Simulation summary

* Ir2NbAl [Fm-3m, no. 225]: DFT (PBE) formation energy per atom -0.51 eV per atom
* Ta2NCl2 [P-3m1, no. 164]: DFT (PBE) volume per atom 19.2 Å³ per atom
* BaRh4Ge4 [I422, no. 97], spin-paired calculation: DFT (r2SCAN) volume per atom 19.0 Å³ per atom
* LaIrSi3 [I4mm, no. 107]: DFT (PBE) G 67 GPa, modulus of elasticity in tension 170 GPa